ReO3-type AlF3, conduction electrons
functional: HSE06 + SOC
(S²σ/τ)_max at T = 300 K: 3.1 ×10¹⁰ W/(m K² s)
(S²σ/τ)_max at T = 600 K: 8.8 ×10¹⁰ W/(m K² s)
(S²σ/τ)_max at T = 900 K: 16 ×10¹⁰ W/(m K² s)

CaGaAlSe4 (P4/nbm, #125), conduction electrons
functional: r²SCAN + SOC
thermoelectric power (TEP) at 600 K with doping of 1e+18 per cubic centimetre: -546 uV/K
thermoelectric power (TEP) at 600 K with doping of 1e+19 per cubic centimetre: -355 uV/K
thermoelectric power (TEP) at 600 K with doping of 1e+20 per cubic centimetre: -200 uV/K
thermoelectric power (TEP) at 600 K with doping of 1e+21 per cubic centimetre: -87 uV/K

BaGeSiS4 (P2_1/m, #11), at 300 K
functional: r²SCAN+rVV10
lattice thermal conductivity along the a axis within a single 100 nm grain: 1.2 W/m-K
lattice thermal conductivity κL of an individual 100 nm crystallite along the b axis: 2.1 W/m-K
grain-interior phonon thermal conductivity parallel to c at 100 nm grain size: 0.86 W/m-K

full-Heusler Co2MnGe, at 300 K
functional: DFT-r2SCAN
median phonon mean free path for heat conduction: 27 nm
median group speed of heat-conducting phonon modes: 2.8 km s⁻¹
median τph (heat carriers): 9.8 ps

InP3O9 (Cc, #9)
functional: DFT-r2SCAN
remark: signs depend on the cell's orientation
electrooptic constant r23: 0.92 pm/V
electrooptic constant r42: 0.50 pm/V
electrooptic constant r21: 0.37 pm/V
electrooptic constant r33: -0.32 pm/V
electrooptic constant r11: 0.26 pm/V
electrooptic constant r51: -0.22 pm/V

KH3PO3F (P21/c)
functional: DFT-HSE06
optical dielectric constant: 2.08
refractive index (RI): 1.44
optical anisotropy Δn: 0.028
reflectance R (hν < Eg): 0.033
electronic polarizability αe: 7.04 Å³ per formula unit

CeNiC2 (Amm2)
functional: DFT-r2SCAN
calculated band gap: 0.0 eV

CoPtIrO6 (P-31c), at 300 K
functional: r²SCAN+U
median phonon mean free path for heat conduction: 31 nm
median group speed of heat-conducting phonon modes: 2.5 km s⁻¹
median τph (heat carriers): 12 ps

ordered Hg0.25Cd0.75Te (P-4m2, #115), hole carriers
functional: r²SCAN + SOC
remark: The undoped crystal's own electrons and holes change the coefficient by 10 μV/K or more up to 10¹⁸ per cm³ at 600 K and up to 10¹⁹ at 900 K, and the second set's often at heavier doping and lower temperature too. Those values, of which some even have their sign reversed, hang on the gap, and on giving electrons and holes the same relaxation time. r2SCAN usually makes a gap too narrow. HSE06 gives these bands a gap of 0.84 eV
thermoelectric power (TEP) at 900 K with doping of 1e+18 per cubic centimetre: -24 uV/K
thermoelectric power (TEP) at 900 K with doping of 1e+19 per cubic centimetre: 380 uV/K
thermoelectric power (TEP) at 900 K with doping of 1e+20 per cubic centimetre: 217 uV/K
thermoelectric power (TEP) at 900 K with doping of 1e+21 per cubic centimetre: 85 uV/K

LaInO3 (P2_1/m, #11), at 600 K
functional: DFT-r2SCAN
lattice thermal conductivity along the a axis within a single 100 nm grain: 2.3 W/m-K
lattice thermal conductivity κL of an individual 100 nm crystallite along the b axis: 3.3 W/m-K
grain-interior phonon thermal conductivity parallel to c at 100 nm grain size: 1.4 W/m-K

BiMgRuO6 (P-31c, #163), at 300 K
functional: DFT-r2SCAN
lattice thermal conductivity (kL): 4.7 W/m-K
κL (isotopically pure): 4.7 W/m-K
κph with boundary scattering for 100 nm grains: 3.2 W/m-K
lattice thermal diffusivity (D_lat): 1.8 mm²/s
isochoric volumetric heat capacity: 2.67 MJ/(m³ K)
anharmonic phonon line width in % of frequency (heat-capacity-weighted average): 2.4

Zn3GeF8 (Cm), holes
functional: HSE06 + SOC
thermoelectric power (TEP) at 900 K with doping of 1e+18 per cubic centimetre: 769 uV/K
thermoelectric power (TEP) at 900 K with doping of 1e+19 per cubic centimetre: 570 uV/K
thermoelectric power (TEP) at 900 K with doping of 1e+20 per cubic centimetre: 372 uV/K
thermoelectric power (TEP) at 900 K with doping of 1e+21 per cubic centimetre: 170 uV/K